Simulation summary

## rhombohedral BTO, pressure: 12 GPa
GW (G0W0@LDA) results
calculated minimum direct band gap: 3.680 eV
experiment: BaTiO3 (tetragonal, P4mm) at ambient pressure: smallest direct gap = 3.05 eV (single crystal, 298 K, from k^2 extrapolation, optical absorption edge)

## 24R-silicon carbide, +0.75% uniaxial strain parallel to [11-20]
GFN1-xTB (tight binding) results
calculated minimum direct band gap: 2.825 eV
experiment: unstrained SiC (3C, F-43m): smallest direct gap = 6.0 eV (298 K)